With r²SCAN, we obtain for Yb2SiO4(CO3) (P-1) a magnitude of the spin contribution to the ytterbium magnetic moment in the presence of SOC of 0.86 μB.

Calculations on C9H8INO2S (P-1) with r2SCAN+rVV10 yield a first-neighbor distance r(C–H) of 1.09 Å, a first-neighbor distance r(C–N) of 1.16 Å, a first-neighbor distance r(C–O) of 1.22 Å, a closest C–C contact distance of 1.38 Å, a first-neighbor distance r(C–S) of 1.70 Å and a first-neighbor distance r(C–I) of 2.06 Å.

Calculations on IrPd2Sn4 (R-3m, #166) with r²SCAN yield an intraband plasma frequency of 6.03 eV, a Fermi velocity v_F (rms) of 9.45 ×10⁵ m/s, a ρλ of 13.0 ×10⁻¹⁶ Ω m², a lowest free-carrier plasma energy of 4.23 eV, a maximum Drude plasma frequency of 6.75 eV and a ρλ product along the best axis of 10.4 ×10⁻¹⁶ Ω m².

With r²SCAN, we obtain for La2Pd2Pt5Sb (P4/mbm, #127) a first-neighbor distance r(Pd–Pt) of 2.69 Å, a first-neighbor distance r(La–Pd) of 2.74 Å and a first-neighbor distance r(Pt–Sb) of 2.91 Å.

With r²SCAN, we obtain for YbCr2Al20 (Fd-3m, #227) a d ln M/d ln V of 3.17 and a bulk modulus −V(∂P/∂V) of 91.6 GPa.

Calculations on KNaWO2F4 (P4/nmm) with r²SCAN yield an effective mass of conduction electrons within the a–b plane of 8.1 m_e.

With r²SCAN, we obtain for Li5Pd6Sn (Cmmm) a ratio of absorption cross-section to particle volume for a small sphere suspended in water at wavelengths of 400 to 700 nm of 23 μm²/μm³ and a ratio of absorption cross-section to particle volume for a small sphere suspended in water at wavelengths of 700 to 1350 nm of 4.5 μm²/μm³.

With r²SCAN, we obtain for ScHfPdAu (F-43m, #216) an unscreened intraband plasma energy of 5.64 eV, a lowest plasmon energy of 12.40 eV, a −Re(ε)/Im(ε) at a wavelength of 633 nm of 0.72, a solar absorptance of an opaque sample of 39 %, a luminous transmittance of a 10 nm thick film of 56 % and an average interband contribution to Im(ε) in the 800–2500 nm range of 21.

Calculations on Hf2Ti4Ga3N3 (C2/c) with r²SCAN yield an average volume of hafnium atoms by Bader partitioning of 13.9 Å3, an average volume of titanium atoms by Bader partitioning of 9.7 Å3, an average volume of gallium atoms by Bader partitioning of 20.7 Å3 and an average volume of nitrogen atoms by Bader partitioning of 11.5 Å3.

Calculations on CaZnSnO4 (Imma, #74) with r²SCAN yield a volume per atom of 13 Å³/atom.

With r2SCAN+rVV10, we obtain for C6H7ClN2O2 (P-1) an electron effective mass at 4° from [011] of 2.1 m_e, an electron effective mass at 15° from [01−1] of 4.7 m_e and an electron effective mass at 6° from the normal to the bc plane of 13 m_e.

Calculations on CsTlMgBr6 (P312, #149) with r2SCAN+rVV10 yield a hole effective mass in the ab plane of 2.2 m_e.